[HSEsol] KAuS2 [P2/c]: net moment = 0.00 μB/atom
[DFT-PBEsol] Zr₃O [P6₃22, no. 182]: net moment = 0.00 μB/atom